r2SCAN+rVV10 run on K3InBr4 (I4/mmm) finished: distance to the convex hull = 17 meV per atom, cohesive energy = 3.07 eV atom⁻¹, ρ_calc = 3.27 g/cm3
r²SCAN run on MoNb14Sn (P4/mmm, #123) finished: unscreened intraband plasma energy = 5.16 eV, minimum principal-axis bare plasma energy ħω_p,min = 5.10 eV, lowest plasmon frequency = 11.26 eV, quasi-static Q_LSPR (−ε1/ε2) at 633 nm = 0.37, fraction of incident sunlight absorbed by an opaque specimen = 33 %, luminous transmittance T_lum for a 10 nm thin film = 21 %